DFT results

Within r2SCAN-L, Mn₃WMo₂Nb₃Ta₃ in Imm2, no. 44 (remark: doubtful: it includes the strain energy of another functional's geometry) is found to have an energy of mixing ΔE_mix (reference states: TaNbMoMn and TaNbWMn, both in space group F4̄3m) of -0.362 meV atom⁻¹.